Computed values

HSE06 hybrid DFT run on orthorhombic SnBePbTe3 [No. 44] (remark: doubtful: it includes the strain energy of another functional's geometry) finished: formation energy = -0.13 eV/atom
rev-vdW-DF2 run on orthorhombic Al2SSe2 [No. 44] finished: transverse speed of sound in a polycrystal = 2.545 km/s, elastic Debye temperature = 291.7 K
r2SCAN meta-GGA run on tetragonal PbCsBr3 [No. 140] finished: lattice constant a = 8.223 Å, lattice constant c = 12.05 Å, density = 4.726 g/cm³, mean distance to the nearest neighbour = 3.144 Å, shortest distance from Pb to its first shell of neighbours = 2.995 Å, longest distance from Pb to its first shell of neighbours = 3.013 Å [experimental value: PbCsBr3 (orthorhombic, Pnma): density = 4.87 g/cm³ (300 K)]
GGA-PBEsol run on rhombohedral InGeTe2 [No. 166] finished: volume = 27.4 Å³/atom
PET-OMAD-S (machine-learned potential) run on triclinic Sn3Mg4GeSb8 [No. 1] (remark: without LO-TO splitting) finished: highest zone-center phonon = 259 cm-1
GGA-PBEsol run on tetragonal SnPb3SeTe3 [No. 123] (remark: without LO-TO splitting) finished: highest zone-center phonon = 117 cm-1
HSE06 hybrid DFT run on hexagonal ZnBaSi [No. 187] finished: bulk modulus = 46 GPa
rev-vdW-DF2 run on Cs3Ag2Cl2Br3 [I4/mmm], +2% uniaxial strain along [110], other dimensions held finished: energy relative to the unstrained cell = 1.702 meV/atom, uniaxial stress, positive in tension = 0.704 GPa
optB88-vdW run on monoclinic Hg4CaSr [No. 8] finished: calculated band gap = 0.00 eV
GW (G0W0 from PBEsol) run on tetragonal TlCaCsF4 [No. 107] finished: calculated smallest direct gap = 6.870 eV
r2SCAN meta-GGA run on orthorhombic NiTiSi2 [No. 31] finished: resistivity at 300 K = 44.1 μΩ cm
SCAN+rVV10 run on tetragonal Mo2W4NbTa [No. 115] (remark: doubtful: it includes the strain energy of another functional's geometry) finished: formation energy = -0.10 eV/atom